AlIn4PSb4 (100) surface in Imm2, t_film = 6.7 Å by r2SCAN+SOC → calculated energy band gap 0.55 eV
Ni2UP2 (100) surface in I4/mmm, t_film = 7.4 Å by HSE06 → calculated energy band gap 0.00 eV
Mn2Ga2Ge in P-3m1 by PBEsol → calculated energy band gap 0.00 eV
HgCu2SiS4 in I-42m by HSE06 → calculated energy band gap 1.64 eV
Au8NbTi in P4/m by WC → calculated energy band gap 0.00 eV
InAg4Au (100) surface in C2/m, t_film = 4.3 Å by PBEsol → calculated energy band gap 0.00 eV
SnInSb (11-20) surface in P3m1, t_film = 6.4 Å by HISS+SOC → calculated energy band gap 0.00 eV
Zn2AuPd6, (010) thin film, ~11 Å thick ({001} of the parent tetragonal lattice) by HISS → calculated energy band gap 0.00 eV
ordered Ta0.25Nb0.75Se2 in R3m by vdW-DF2 → calculated energy band gap 0.00 eV
ZnNi8Si2 (001) surface in Immm, t_film = 5.3 Å by HSE06 → calculated energy band gap 0.00 eV
Nb3CN2 (10-10) surface in P-62m, t_film = 17.8 Å by r²SCAN → calculated energy band gap 0.00 eV
CdMg3SeTe3 in Amm2 by r²SCAN → calculated energy band gap 1.85 eV
Sn2AgAu (010) surface in P2_1/m, t_film = 6.5 Å by sX-LDA → calculated energy band gap 0.00 eV
SrO (strontium monoxide) in P4_2/mnm by GW (G₀W₀@HSE06) → calculated energy band gap 4.29 eV; vs experiment: SrO (NaCl type, Fm-3m): band gap = 6.0 eV (approximate)
TiVSi4 in F222 by HSE06 → calculated energy band gap 0.00 eV
Cu4NiPt5 (110) surface in P4/mmm, t_film = 3.8 Å by HSE06 → calculated energy band gap 0.00 eV
CoFe3Mn (010) surface in Cm, t_film = 5.9 Å by HSE06 → calculated energy band gap 0.00 eV
ordered InP0.8Sb0.2 (010) surface in Imm2, t_film = 10.6 Å by PBEsol → calculated energy band gap 0.40 eV
MoCs2OBr5 (100) surface in I4mm, t_film = 15.0 Å by HISS → calculated energy band gap 3.31 eV
Ca2MgAu in P4/mmm, (110) surface, 10.2 Å film by r2SCAN+SOC → calculated energy band gap 0.00 eV
InCuLa in P-62m by r²SCAN → calculated energy band gap 0.00 eV
Pd2La2Ca (100) surface in P4/mbm, t_film = 11.9 Å by r²SCAN → calculated energy band gap 0.00 eV
MgNbZn2 in P4/mmm, (110) surface, 6.2 Å film by LDA → calculated energy band gap 0.00 eV
CaPbO3 in Pnma by r2SCAN+rVV10 → calculated energy band gap 1.25 eV